First-principles data

With PBEsol, we obtain for rhombohedral CdZn5Se6 (R3) a V/N of 23.2 Å3/atom.
Calculations on trigonal ordered NbTaAl0.5Ga0.5 (P-3m1) (2/2 SL) with r²SCAN yield a V/N of 17.0 Å3/atom.
With HSE06, we obtain for CsKNbVN4 (Pmm2) (2 + 2 superlattice) a V/N of 19.4 Å3/atom.
With MACE-MPA-0 (machine-learned potential), we obtain for rhombohedral Pt3Cu2 (R-3m) a V/N of 14.4 Å3/atom.
With r²SCAN, we obtain for orthorhombic CoNiAu2Cu2In2 (Pmmm) (2/2 SL) (remark: not the ground state) a V/N of 15.1 Å3/atom.
With PBEsol, we obtain for orthorhombic MgRuZn (Amm2) a V/N of 14.5 Å3/atom.
With PET-OMat-S (machine-learned potential), we obtain for Sr2LiCuP2 (Pmm2) (2 + 2 superlattice) a V/N of 21.7 Å3/atom.
With PET-MAD-S 1.6 (machine-learned potential), we obtain for tetragonal AuGaS2 (I-42d) a V/N of 21.1 Å3/atom.